* ZnGa$_{2}$GeO$_{6}$ (#164): rVV10 average volume per atom 11.5 A^3/atom